BiSb3Se6 (Pm, no. 6) was studied in DFT-LDA, where its formation enthalpy equals -0.28 eV per atom.
Within HSE06 hybrid DFT, MoGaB4 (Immm, no. 71) is found to have a formation enthalpy of 0.07 eV per atom.
In2Ga3P5 (R3m, no. 160) was studied in DFT (PBEsol), where its formation enthalpy equals -0.30 eV per atom.
Within DFT (PBEsol), Ga2AlB2P5 (R3m, no. 160) is found to have a formation enthalpy of -0.21 eV per atom.
Within BLYP, Zr3Au3Cu2 (P-62m) (remark: doubtful: it includes the strain energy of another functional's geometry) is found to have a formation enthalpy of -0.35 eV per atom.
Within mBEEF, Sc3Pt2 (P-3m1, no. 164) is found to have a formation enthalpy of -1.17 eV per atom.
Within r2SCAN meta-GGA, Sr2TeH2 (I4/mmm, no. 139) is found to have a formation enthalpy of -1.21 eV per atom.
Rh2Fe3 (I4/mmm, no. 139) was studied in HSE06 hybrid DFT, where its formation enthalpy equals -0.47 eV per atom.
Na2Pb2Se3 (C2/m, no. 12) was studied in DFT (PBEsol), where its formation enthalpy equals -0.70 eV per atom.
rubidium hexaiodotellurate (Fm-3m, no. 225) was studied in PET-MAD-S 1.6 (machine-learned potential), where its formation enthalpy equals -1.05 eV per atom.
ScCo2Sn (Fm-3m) was studied in DFT-LDA, where its formation enthalpy equals -0.50 eV per atom.
Ta2NbMn3Co3Ga3 (Imm2, no. 44) was studied in DFT (PBEsol), where its formation enthalpy equals -0.30 eV per atom.